Simulation summary

Formula; Space group; Method; Real part of the refractive index at 589 nm with the electric field perpendicular to c; c-axis refractive index at 589 nm
CsRb2HTe; P4/mmm; r2SCAN+rVV10 shifted to the HSE06 gap; 2.08; 2.10